Simulation summary

Within r²SCAN+rVV10, the reaction O-H* + Ge2H6 → O-GeH2(GeH3)* + H2 on dried amorphous SiO2, with strained, exposed Si and 1.4 free OH per nm² (1.45 nm² cell) (remark: one patch of a glass that a learned potential made; the slab has a lower form) is found to have a Bader charge of the reacting O atom at the transition state of -1.51 e and a Bader charge of the reacting Ge atom at the transition state of 1.17 e.